DFT results

Within MACE-MPA-0 (machine-learned potential), hexagonal Hf12CoAgBi4 (#189) is found to have an E_form of -0.17 eV/atom.
trigonal Nb2W2S5Se3 (#156) was studied in PBE+D3(BJ), where its E_form equals -0.91 eV/atom.
Within MACE-MPA-0 (machine-learned potential), orthorhombic Ni2GaAs (#26) is found to have an E_form of -0.32 eV/atom.
Within DFT-PBE, rhombohedral In4AlAs5 (#160) is found to have an E_form of -0.27 eV/atom.
Within BLYP, trigonal Ge3C (#156) (remark: doubtful: it includes the strain energy of another functional's geometry) is found to have an E_form of 0.63 eV/atom.
tetragonal CdCuF4 (#140) was studied in DFT-PBE, where its E_form equals -1.85 eV/atom.
trigonal CdSiCTe (#156) was studied in DFT-PBE (remark: doubtful: it includes the strain energy of another functional's geometry), where its E_form equals 0.66 eV/atom.
Within DFT (LDA), monoclinic CSi2 (#12) (remark: doubtful: it includes the strain energy of another functional's geometry) is found to have an E_form of 0.22 eV/atom.
monoclinic SnGeO4 (#5) was studied in DFT-PBE, where its E_form equals -1.45 eV/atom.
Within DFT (r2SCAN), tetragonal SiGeO4 (#109) is found to have an E_form of -2.36 eV/atom.
Within MACE-MPA-0 (machine-learned potential), monoclinic CdZnAl4O8 (#12) is found to have an E_form of -2.51 eV/atom.
Within SevenNet-0 (machine-learned potential), orthorhombic Pb6ZnSnSe3Te5 (#38) is found to have an E_form of -0.43 eV/atom.
Within MACE-MPA-0 (machine-learned potential), cubic Co3Au (#221) is found to have an E_form of 0.19 eV/atom.
MgGa2O4 (R3m) was studied in MACE-MPA-0 (machine-learned potential), where its E_form equals -2.27 eV/atom.
monoclinic ScInN2 (#12) was studied in DFT-PBEsol, where its E_form equals -0.90 eV/atom.
Within DFT-PBE, tetragonal MgZnO2 (#141) (remark: doubtful: it includes the strain energy of another functional's geometry) is found to have an E_form of -1.98 eV/atom.
cubic In4AsN3 (#215) was studied in DFT-PBE, where its E_form equals 0.19 eV/atom.
LaTa3O9 (C2/m) was studied in DFT-PBEsol, where its E_form equals -3.11 eV/atom.
Within revPBE+D3(BJ), monoclinic Al2InGa3P6 (#8) (remark: doubtful: the cell isn't fully relaxed) is found to have an E_form of -0.42 eV/atom.
A sheet of Sn3S2Te3Se was studied in SCAN (remark: doubtful: it includes the strain energy of another functional's geometry), where its E_form equals -0.18 eV/atom.
L10 NiFe (P4/mmm) was studied in DFT-PBE, where its E_form equals -0.06 eV/atom.
rhombohedral Cd2NF (#166) was studied in PBEsol+D3(BJ) (remark: doubtful: it includes the strain energy of another functional's geometry), where its E_form equals -0.46 eV/atom.
In the lab, ZrO2 (baddeleyite, P21/c) shows a formation enthalpy of -1097.5 kJ/mol (298 K). Within DFT (LDA), ZrO2 (C2/m) (remark: doubtful: it includes the strain energy of another functional's geometry) is found to have an E_form of -3.77 eV/atom.
Within PBE+D3(BJ), monoclinic HfPt2SSe5 (#8) is found to have an E_form of -0.69 eV/atom.